First-principles data

formula, symmetry, case, functional, remark, result
Cl diffusion along the coincidence interface of Mo(110) with Ru(0001), -, "coincidence lattice with 15:16 surface cells, θ = 24.7°, ε(Ru) = 3%, 0.9%", r²SCAN, this method missed its lab check; an idealized interface, ΔE for moving the solute from its most stable bulk Mo site to the segregation site (negative = downhill) -1.38 eV
clean rutile GeO₂(110) slab, -, "ordered monolayer of the carboxylic acid C7H6O2 (R-COOH → RCOO* + H*, R = phenyl, H* on a surface anion), coverage 4.2 molecules nm⁻², 3 per surface cell", optB88-vdW on rev-vdW-DF2 geometries, not checked against measurements; sensitive to the slab's thickness, reaction energy per molecule relative to the uncoated surface and gas-phase molecules (negative = favorable) -2.26 eV
potassium tantalate, "Pm-3m, no. 221", "cubic perovskite phase, pure shear stress on the (110) plane in the [1-10] direction", PBEsol, the same calculation in r2SCAN missed its lab check; in r2SCAN an instability sets in before the peak, ideal shear strength (first maximum of the true stress) 31.2 GPa
gallium arsenide, "F-43m, no. 216", "Li interstitial at the As-core 30° Shockley partial dislocation, Burgers vector 1/6⟨112⟩, line along ⟨110⟩, glide plane (111), core structure: glide set, with its core atoms paired along the line, one defect per 16.0 Å of line", HSE06 on r2SCAN geometries, "the same calculation in r2SCAN missed its lab check in Si; includes the potential of a charged line, which depends on the cell", "defect–dislocation binding energy at midgap EF, q = -1 at the core and q = +1 in the bulk, positive for attraction 0.45 eV; defect–dislocation interaction energy at defect charge q = +1, with attraction counted as positive -0.05 eV"
reaction Ru(acac)2(CO)2* + O* → Ru(acac)(CO)2* + CH3C(O)2CHC(CH3)O* on Ru(10-15), -, acac: acetylacetonate, RPBE//rev-vdW-DF2, this method puts whole depositions too far uphill, ΔrE for separately adsorbed species -0.91 eV
hexagonal lanthanum oxide, -, "Zn substitutional on La, charge -2, spin 1/2, about Cs symmetry, nucleus: La with 7 O at 2.38 to 2.74 Å, 5.51 Å from the atom with the most spin, mean of 2 alike", r2SCAN on HSE06 geometries, this charge is never the stable one; the isotropic part lacks core polarization, A_iso(¹³⁹La) 25.6 MHz; anisotropic ¹³⁹La hyperfine coupling constant b (A∥ = a + 2b) 1.16 MHz
aluminum nitride, -, "Pd substitutional on Al, charge +1, spin 1, about C3v symmetry, nucleus: N with 3 Al at 1.88 to 1.91 Å and 1 Pd at 2.04 Å, 2.04 Å from the atom with the most spin, mean of 3 alike", r2SCAN on HSE06 geometries, in a test radical the isotropic part was over 25% off the all-electron value, ¹⁴N Fermi contact hyperfine constant 13.3 MHz; ¹⁴N anisotropic hyperfine constant b (A∥ = a + 2b) 6.40 MHz
Ni(tmeda)(C2H4)Cl adsorbed on Al-terminated NiAl(100), -, tmeda: tetramethylethylenediamine, r2SCAN+rVV10//rev-vdW-DF2, "the same calculation in rev-vdW-DF2 missed its lab check; a bond is so stretched that an adsorbate may be little more than its pieces; some starts fell apart, so it may be short-lived", "reaction energy of formation from solid nickel and the gases CH₄, NH₃, HCl and H₂ 4.74 eV"
decomposition of adsorbed Rh(CH₂CHCH₂)(CO)₂ to adsorbed Rh(CO)₂ and adsorbed CH₂CHCH₂ on Rh(111) with 7.9 preadsorbed O atoms per nm², -, slab cell with a surface area of 1.01 nm², harmonic transition-state theory on optB88-vdW//rev-vdW-DF2, "the same calculation in rev-vdW-DF2 missed its lab check on clean surfaces' barriers; the layer rearranges into a higher form than its reference, and a lower one may exist; the search may have missed a lower arrangement of the layer; DFT didn't follow the whole path; may be too fast, as any rise to the separated fragments isn't counted", "log₁₀ of the forward rate constant kf (s⁻¹) at 200 °C -7.0; log₁₀ of the forward rate constant kf (s⁻¹) at 300 °C -3.7; log₁₀ of the forward rate constant kf (s⁻¹) at 400 °C -1.4; log10 of the reactive sticking probability at 300 °C, assuming no blocking by the layer -5.1"
Al_Si defect near the polar-face SiO₂/4H-SiC interface, -, "5.9 Å inside 4H-SiC from interface 1, SiO₂/4H-SiC on the (0001) Si face", r²SCAN, one site in one model; the same calculation in HSE06 missed its lab check, thermodynamic transition level ε(0/-1) relative to the 4H-SiC valence band maximum 0.28 eV
N2H4 adsorbed on Mo(110) precovered with 1.1 PhMe per nm², -, slab cell with a surface area of 1.75 nm², rev-vdW-DF2, -, shortest N–Mo bond length between adsorbate and surface 2.28 Å; N-H bond length of the adsorbed species 1.03 Å; internal N-N bond length of the adsorbate 1.47 Å
bare Al(111), -, "Cl atom (bonded to Al of the surface) of the adsorbed product of the step TaCl5 → TaCl4* + Cl*, coverage 0.91 per nm²", r2SCAN+rVV10, the product may have lower forms, Cl–Al(surf) bond length 2.18 Å; height h above the top non-H atom of the adsorbate-free slab 2.5 Å